First-principles data

Calculations on Cd2Pb2Se5Sn2Te (space group Cm) with PBEsol yield a mean distance from Te to its 6 nearest neighbours of 3.059 Å and a mean distance from Se to its 6 nearest neighbours of 2.970 Å.